Simulation summary

low-density amorphous structure of InGaZnO$_{4}$ at 4.75 grams per cubic centimetre, Zn atom (neighbours O at 1.96, 1.96 and 2.15 Å; H at 1.73 Å; nearest metal Zn at 2.63 Å; 1.73 Å from the defect) at an O vacancy holding one H (charge +1; as H on metal; the missing O was bonded to 2 In and 1 Ga; nearest metals Ga at 1.9 Å, In at 2.4 Å, In at 2.9 Å, Zn at 3.3 Å and Zn at 4.0 Å) / LAK ΔSCF on r2SCAN geometries (remark: not checked against measurements; a learned potential made the glass; without the cell's charged background, about 0.2 eV higher per unit of positive charge) / Zn 2p BE shift vs. mean Zn BE of the defect-free film: 0.61 eV